Simulation summary

PET-OMat-S (machine-learned potential) gives ScPSe in P4/nmm a heat of formation of -1.25 eV/atom.